Ca$_{2}$NiC$_{2}$ (P$\bar{3}$m1, trigonal), neutral C vacancy, supercell of 30 atoms | r2SCAN | mean outward displacement of first-shell atoms from the defect site -0.774 angstrom | maximum displacement of a host atom from its unrelaxed position 0.926 angstrom
ZnGa$_{6}$SnN$_{8}$ (Pm, monoclinic) | LMBJ | calculated largest spacing between adjacent energy levels near the Fermi level 1.677 eV | calculated E$_{LUMO}$ − E$_{HOMO}$ 1.677 eV
Ge$_{2}$Si$_{5}$C$_{5}$Sn$_{2}$ (R3m, rhombohedral) | r2SCAN | electronic density of states near the Fermi level (within about 0.4 eV) 0.122 states/eV per atom
La3Ir8In (R3m), Sn substituting for In, 1 in 4 | r2SCAN+SOC (remark: doubtful: it includes the strain energy of another functional's geometry) | substitution energy 0.39 eV
YAsS (Pnma, orthorhombic) | SCAN+rVV10 (remark: doubtful: it includes the strain energy of another functional's geometry) | E$_{f}$ -1.86 eV per atom
TiMo3S7Se (Pm), Te substituting for S (site 6 of 7), 1 in 28 | vdW-DF2 (remark: doubtful: it includes the strain energy of another functional's geometry) | substitution energy 1.53 eV
Bi$_{2}$O$_{2}$BrI (P4mm, tetragonal) | rVV10 | electron band mass 0.34 m0
TiRhSi, (100) film, about 12 Å thick, with Nb for the outermost Ti | HSE06 | calculated band gap 0.00 eV
BaHfS3 (Cmcm) | r2SCAN | unit-cell parameter a 5.010 angstrom | unit cell dimension b 14.18 angstrom | c-axis length 7.424 angstrom
CdZnSnSe$_{4}$ (I$\bar{4}$, tetragonal), neutral Sn vacancy, relative to the pure elements, supercell of 35 atoms | r2SCAN | formation energy E$_{f}$ 4.12 eV
Al5P2Sb3 (I-4m2), neutral Al vacancy (site 2 of 3), 50-atom cell, from the pure elements | PET-OMat-S (machine-learned potential) | formation energy E$_{f}$ 1.98 eV
Sc$_{3}$NO$_{3}$ (P2$_{1}$/m, monoclinic), H replacing O (site 3 of 3), 1 out of 12 | HSE06 (remark: doubtful: it includes the strain energy of another functional's geometry) | substitution energy 5.69 eV
Hg$_{5}$SeTe$_{4}$ (I$\bar{4}$, tetragonal) | PBEsol | E$_{f}$ -0.15 eV per atom
IrRh$_{2}$Co$_{4}$ (C2/m, monoclinic) | MACE-MPA-0 (machine-learned potential) | volume 12.6 Å3/atom
CuZn$_{15}$ (P$\bar{6}$m2, hexagonal), Ga replacing Zn (site 1 of 5), 1 out of 45 | r2SCAN+rVV10 (remark: doubtful) | substitution energy 0.42 eV
TiV$_{2}$MoO$_{6}$ (R3, rhombohedral), Nb replacing Ti, 1 out of 4 | r2SCAN (remark: doubtful) | unit-cell parameter a 5.038 angstrom | c-axis length 14.45 angstrom | doped-site bond distance d$_{avg}$, averaged over the 6 nearest neighbours 2.022 angstrom | volumetric strain based on volume per atom 1.081 %
(001)-oriented GdNi$_{4}$As$_{2}$ surface (P4$_{2}$/mnm, tetragonal), d$_{slab}$ = 9.3 Å | r2SCAN | surface energy 1.62 J/m^2
Y2CS (R-3m), N substituting for C, 1 in 7 | HSE06 (remark: doubtful: it includes the strain energy of another functional's geometry) | substitution energy -2.65 eV
CaPdAuAl$_{2}$ (Fmm2, orthorhombic) | LDA+SOC | electronic density of states near the Fermi level (within about 0.4 eV) 0.480 states/eV per atom
FeB (Pnma), (001) surface, 4.0 Å film | PBEsol | electronic density of states near the Fermi level (within about 0.2 eV) 0.412 states/eV per atom | spin polarisation of the electronic states near the Fermi level -34.05 % | maximum local spin moment 2.312 Bohr magnetons
CdSn$_{4}$Te$_{5}$ (I4/mmm, tetragonal), neutral antisite Cd on the Te sublattice (next to 4 Cd and 2 Sn), supercell of 50 atoms | r2SCAN | electronic density of states near the Fermi level (within about 0.4 eV) 0.186 states/eV per atom
AgPb$_{2}$ClBr$_{4}$ (C2/m, monoclinic), Bi replacing Pb, 1 out of 6 | SCAN+rVV10 (remark: doubtful: it includes the strain energy of another functional's geometry) | substitution energy 2.23 eV
LiLa$_{2}$FeO$_{6}$ (R$\bar{3}$, rhombohedral), Ga replacing Fe, 1 out of 4 | N12 (remark: not the ground state) | total magnetization of the cell 11 Bohr magnetons | maximum local spin moment 2.130 Bohr magnetons
Sr$_{2}$FeNiO$_{6}$ (Fm$\bar{3}$m, cubic) | HLE17 | electronic density of states near the Fermi level (within about 0.4 eV) 0.473 states/eV per atom | maximum local spin moment 3.170 Bohr magnetons
AuCoF$_{6}$, sheet | PBEsol+DMFT | largest paramagnetic-state d-shell local moment at long times 3.788 Bohr magnetons | largest equal-time local magnetic moment of any d shell 3.815 Bohr magnetons
Al$_{3}$GaBP$_{5}$ (Cm, monoclinic) | MACE-MPA-0 (machine-learned potential) | volume 18.9 Å3/atom
(010)-oriented Ru$_{2}$Si surface (Pnma, orthorhombic), d$_{slab}$ = 8.0 Å | HSE06 | E$_{vac}$ − E$_{F}$ 4.81 eV
(11$\bar{2}$0)-oriented Co$_{2}$Pd$_{2}$Ni$_{3}$ surface (R3m, rhombohedral), d$_{slab}$ = 6.4 Å | r2SCAN | total magnetic moment per atom 1.01 μ_B/atom
La6RhCo2 (P-31m), Y substituting for La, 1 in 18 | PET-OMat-S (machine-learned potential) | substitution energy 0.05 eV
LiInPb$_{2}$O$_{6}$ (R3, rhombohedral), neutral Pb vacancy (site 2 of 2), supercell of 30 atoms | PBEsol | total magnetization of the cell 4 Bohr magnetons | maximum local spin moment 0.736 Bohr magnetons
LaBiAl$_{2}$O$_{6}$ (R3, rhombohedral), Sn replacing Bi, 1 out of 4 | r2SCAN | substitution energy 0.69 eV
InSb$_{2}$Te$_{4}$ (R$\bar{3}$m, rhombohedral), sheet, layer count 1 | MS-PBEl | E$_{vac}$ − E$_{F}$ 4.51 eV